Computed values

diamond cubic Si in Fd-3m, Cl on Si's site, charge +2, spin 1/2, about C2v symmetry, nucleus: Si with 4 Si at 2.35 to 2.36 Å, 3.89 Å from the atom with the most spin, mean of 2 alike by PBEsol on HSE06 geometries (remark: another electronic state than HSE06's; the isotropic part lacks core polarization) => isotropic ²⁹Si hyperfine coupling a -0.62 MHz, axial ²⁹Si hyperfine coupling b (A∥ = a + 2b) 0.01 MHz